Calculated properties

Q: What does r2SCAN meta-GGA give for intermetallic Ni₂Rh₂Zn₃ (C2/m, no. 12)?
A: The reflectance at 450 nm is 54 %, the reflectance at 550 nm is 60 %, the reflectance at 633 nm is 62 % and the reflectance at 650 nm is 63 %.